Compound	Space group	System	Method	Remark	Result
LaNiHgSi	Cmmm	+2% biaxial strain in the (001) plane	GGA-PBE	-	electronic density of states near the Fermi level (within about 0.2 eV) 0.704 states/eV per atom; total energy per atom referenced to zero strain 7.254 meV/atom; average of the two in-plane principal stresses (tension taken as positive) 2.674 GPa
K6MnSe4	P63mc	no spin	DFT-LDA	doubtful: it includes the strain energy of another functional's geometry	E − EFM (FM-initialized reference) 2177 meV per Mn atom
VMn2SbTe5	-	nanosheet, biaxial strain ε∥ = +2%	GGA-PBE	-	magnetization M 1.31 μB per atom
W3MoSi8	C2/m	-	GGA-PBEsol	-	unit cell dimension a 12.40 angstrom; length of lattice vector b 3.203 angstrom; unit-cell parameter c 8.457 angstrom; ρ 9.013 g/cm^3; nearest-neighbor distance averaged over all atoms 2.594 angstrom; cell angle beta (conventional cell) 106.9 degrees